Computed values

r2SCAN+rVV10 predicts that a Pd-on-Rh substitution (PdRh) in Ir₂Rh [Immm, no. 71] (1 out of 9) has a density of states within about 0.4 eV of the Fermi level of 1.021 states/eV per atom.

r²SCAN predicts that the (001) surface of Cs2Po5 [C2/m] (15.9 Å film) has a calculated band gap of 0.19 eV.

r2SCAN+D3(BJ)-ATM gives a neutral Ga vacancy defect (VGa) in Zr₆AuGa [Pm3̄, no. 200] (supercell size: 32 atoms) a density of states within about 0.4 eV of the Fermi level of 0.953 states/eV per atom.

r²SCAN predicts that the (10-10) surface of CaZnIn [P-62m] (6.3 Å film) has a surface energy of 0.89 J/m².

HSE06 gives CaAuZn₂(0 0 1) [Cmcm, no. 63] (10.2 Å thick film) (remark: doubtful: it includes the strain energy of another functional's geometry) a surface energy of 0.89 J/m².

rVV10 predicts that P substituting for Se in Ti3Se2 [I4/mmm] (1 in 10) has a density of states within about 0.4 eV of the Fermi level of 0.748 states/eV per atom.

vdW-DF3-opt2 predicts that a sheet of Hf₃S₄Se₂ [P31m, no. 157] (3-layer-thick film) (remark: doubtful) has an electron affinity of 5.23 eV.

PBEsol gives a neutral In vacancy defect (VIn) (site 3 of 4) in IrIn₅ [Pmma, no. 51] (supercell size: 24 atoms) a density of states within about 0.4 eV of the Fermi level of 0.415 states/eV per atom.

LDA gives neutral interstitial Te (Teᵢ) in TeBr₄ [P1̄, no. 2] (supercell size: 30 atoms) a calculated widest gap near the Fermi level of 1.067 eV and a calculated gap between filled and empty levels of 1.067 eV.

r²SCAN gives a Cd-on-In substitution (CdIn) (site 2 of 3) in Ba₂AgZn₃In₄ [C222, no. 21] (1 out of 12) a substitution energy of 0.30 eV.

r²SCAN gives a Mo-on-Fe substitution (MoFe) in L12 Fe₃Ga (1 out of 24) a density of states within about 0.4 eV of the Fermi level of 0.548 states/eV per atom, a spin polarisation near the Fermi level of -32.62 %, a net spin moment of the cell of 57.55 μB and a largest spin moment on one atom of 2.731 μB.

r²SCAN gives PdPtGe(112̄0) [P3m1, no. 156] (6.1 Å thick film) a density of states within about 0.2 eV of the Fermi level of 0.569 states/eV per atom.

PBEsol+DMFT gives an Al-on-Si substitution (AlSi) in ErCo₂Si₂ [I4/mmm, no. 139] (25% Al substitution) a largest lasting moment of a d shell in the paramagnet of 0.086 μB and a largest instantaneous moment of a d shell of 1.367 μB.

HSE06 predicts that In₆GaAs₅Sb₂ [Cm, no. 8] has a calculated gap between filled and empty levels of 0.094 eV.

vdW-DF3-opt1 predicts that the (110) surface of CaLaZnIn [F-43m] (5.3 Å film) has a calculated band gap of 0.00 eV.

PET-OMat-S (machine-learned potential) gives NbAu₂ [I4/mmm, no. 139] an elastic constant C44 of 59.13 GPa, a Poisson's ratio (Hill average) of 0.356, a longitudinal speed of sound in a polycrystal of 3.752 km/s, a transverse speed of sound in a polycrystal of 1.772 km/s and an elastic Debye temperature of 227.2 K.

r²SCAN predicts that a neutral Al-on-Co antisite in Co2PtCu12Al [C2/m] (32-atom cell, from the pure elements) (remark: doubtful) has a formation energy of -1.24 eV.

r²SCAN predicts that Ag₅Al(0 1 0) [Cmmm, no. 65] (6.0 Å thick film) has a surface energy of 1.07 J/m².

r²SCAN gives PtNi₂Ga [I4̄m2, no. 119] a volume of 12.5 Å³ per atom.

r2SCAN+rVV10 predicts that KNaCu₂Te₂ [P3̄m1, no. 164] has a calculated widest gap near the Fermi level of 1.141 eV and a calculated gap between filled and empty levels of 1.141 eV.

r2SCAN+rVV10 gives Ta₄Mo₂C₅ [C2, no. 5] a density of states within about 0.4 eV of the Fermi level of 0.372 states/eV per atom and an energy of mixing from Mo6C5 and Ta6C5 in the C2/m structure of -14.24 meV/atom.

r2SCAN+rVV10 gives Fe₈Zn(1 1 0) [I4/mmm, no. 139] (11.9 Å thick film) a density of states within about 0.2 eV of the Fermi level of 0.714 states/eV per atom, a spin polarisation near the Fermi level of -58.90 % and a largest spin moment on one atom of 3.042 μB.

EAM (force field) gives PtAu₃(1 1 0) [P4/mmm, no. 123] (4.1 Å thick film) a surface energy of 0.67 J/m².

PBEsol gives an Y-on-Ca substitution (YCa) in davemaoite (CaSiO₃) [Pm3̄m, no. 221] (12.5% Y substitution) (remark: doubtful) a net spin moment of the cell of 0.312 μB and a largest spin moment on one atom of 0.016 μB.